First-principles data

| Crystal | Symmetry | Theory | Result |
|---|---|---|---|
| NbHfSi2P2 | P4mm, tetragonal | DFT-r2SCAN | number of 5d electrons per hafnium atom in filled states 3.2; occupied Hf 5d band centre relative to EF -3.10 eV; number of 4d electrons per niobium atom in filled states 4.3; occupied Nb 4d band centre relative to EF -3.10 eV; number of 3p electrons per silicon atom in filled states 2.8; number of 3p electrons per phosphorus atom in filled states 3.5 |
| LaMg2PtGe | I4mm | DFT-r2SCAN | optical absorption per unit volume of a small spherical particle in water between 400 and 700 nm 17 μm²/μm³; optical absorption per unit volume of a small spherical particle in water between 700 and 1350 nm 4.8 μm²/μm³ |
| Ni3Ca2B6 | Cmmm, orthorhombic | DFT-r2SCAN | plasma energy ħω_p 3.53 eV; r.m.s. Fermi speed 4.33 ×10⁵ m/s; ρ0 × λ 18.4 ×10⁻¹⁶ Ω m²; lowest plasma frequency ωp 2.98 eV; plasma frequency along the direction where it is highest 3.96 eV; resistivity scaling figure of merit ρλ for the best axis 14.9 ×10⁻¹⁶ Ω m² |
| Pt5Rh2Ti | Pbam, orthorhombic | DFT-r2SCAN | bare intraband plasma frequency ħω_p 3.75 eV; smallest principal value of unscreened ħω_p 2.72 eV; localized surface plasmon resonance quality factor −ε1/ε2 at 633 nm 0.41; opaque-surface solar absorptance α_sol 27 %; daylight transmittance of a 10 nm film 10 %; spectral width of the hyperbolic regime 0.00 eV |